Relaxed structures from a DFT study of the aqueous cleavage of the Zn-S bond of Zn(OH)(H2O)2-SH (a cluster model of ZnS) by HCl; 3 further explicit waters, its parts already together

They can include metastable forms and fragments. Learned potentials proposed many of the starting structures.

The reactants' complex (1 Cl, 13 H, 6 O, 1 S and 1 Zn atoms, singlet), relaxed in B3LYP-D4 in a continuum of water:
22
pbc="F F F"
O 0.089 0.589 -1.508
Zn 1.166 -1.011 -0.925
O 2.141 -0.407 0.789
O -0.31 -2.117 -0.019
S 2.547 -2.046 -2.392
Cl 0.493 1.368 2.679
O -2.516 0.402 -0.9
O -1.717 -0.514 1.579
O 0.815 2.756 -0.117
H -0.891 0.495 -1.345
H 2.979 0.056 0.63
H 1.624 0.169 1.416
H 0.018 -2.902 0.447
H -0.847 -1.597 0.644
H 1.875 -1.632 -3.485
H -2.389 0.076 0.021
H -2.97 -0.318 -1.363
H 0.357 1.424 -1.03
H -1.075 0.107 2.005
H -2.279 -0.855 2.292
H 0.216 3.512 -0.225
H 0.673 2.444 0.807

The products' complex (1 Cl, 13 H, 6 O, 1 S and 1 Zn atoms, singlet), relaxed in B3LYP-D4 in a continuum of water:
22
pbc="F F F"
O -0.489 -1.189 2.063
Zn -0.035 0.779 1.831
O 1.785 0.626 0.944
O -1.182 1.453 0.331
S 1.594 -0.395 -1.98
Cl -0.068 1.935 3.735
O -0.278 -2.301 -0.336
O -2.447 -0.63 -0.76
O 0.375 2.528 -1.582
H -0.415 -1.69 1.199
H 1.746 0.264 -0.002
H 2.416 0.065 1.423
H -1.676 0.71 -0.122
H -0.635 1.898 -0.377
H 2.92 -0.628 -2.021
H -1.379 -1.367 2.409
H -0.187 -3.254 -0.486
H 0.448 -1.859 -0.856
H -1.755 -1.329 -0.718
H -2.661 -0.536 -1.701
H 0.989 3.179 -1.208
H 0.936 1.739 -1.788

An intermediate (1 Cl, 13 H, 6 O, 1 S and 1 Zn atoms, singlet), relaxed in B3LYP-D4 in a continuum of water:
22
pbc="F F F"
O -0.576 -1.631 0.508
Zn 0.761 -0.778 1.809
O -2.666 -0.044 -0.129
O 2.317 -0.294 0.509
S 0.052 1.233 2.688
Cl 1.596 -2.488 3.062
O 0.533 -1.803 -1.948
O -0.869 2.043 -0.276
O 1.175 0.857 -1.626
H -1.381 -1.07 0.337
H -3.289 0.123 0.595
H -2.155 0.794 -0.226
H 2.814 -1.069 0.202
H 1.982 0.16 -0.313
H -1.18 0.796 3.024
H 0.745 -0.844 -2.019
H -0.112 -1.977 -2.65
H -0.176 -1.775 -0.393
H -1.1 2.979 -0.384
H -0.57 1.944 0.664
H 0.435 1.384 -1.228
H 1.664 1.46 -2.205

An intermediate (1 Cl, 13 H, 6 O, 1 S and 1 Zn atoms, singlet), relaxed in B3LYP-D4 in a continuum of water:
22
pbc="F F F"
O -0.386 -2.446 0.548
Zn 1.064 0.914 0.997
O 0.948 0.925 -1.024
O -0.483 -0.04 1.649
S 2.979 -0.697 1.345
Cl 1.749 2.888 1.823
O -1.371 2.102 -1.615
O -2.652 0.912 0.454
O 0.864 -1.648 -1.72
H 0.336 -1.868 -2.502
H -1.292 -2.768 0.428
H 0.103 1.374 -1.316
H -0.476 -1.559 1.01
H -0.531 -0.042 2.616
H 3.891 -0.054 0.58
H 0.358 -2.014 -0.945
H -1.767 1.793 -2.444
H -1.921 1.697 -0.892
H -1.86 0.566 0.966
H -3.089 1.539 1.049
H 0.897 -0.011 -1.373
H 2.64 -1.565 0.365

The products' complex (1 Cl, 13 H, 6 O, 1 S and 1 Zn atoms, singlet), relaxed in B3LYP-D4 in a continuum of water:
22
pbc="F F F"
O 0.101 -1.483 1.12
Zn -0.164 0.636 1.009
O 1.753 1.081 0.109
O -0.795 0.402 -1.043
S 1.83 -0.596 -2.563
Cl 0.58 1.058 3.193
O -0.096 -2.761 -1.251
O -0.819 2.704 0.706
O -2.269 0.232 1.462
H 0.938 -1.74 1.537
H 1.891 0.627 -0.77
H 2.496 0.807 0.669
H -1.512 -0.246 -1.125
H -0.046 0.04 -1.592
H 1.389 0.132 -3.607
H 0.056 -1.984 0.26
H 0.318 -3.637 -1.294
H 0.458 -2.183 -1.836
H -0.68 3.007 -0.206
H -0.328 3.329 1.262
H -2.375 -0.444 2.151
H -2.727 1.016 1.806
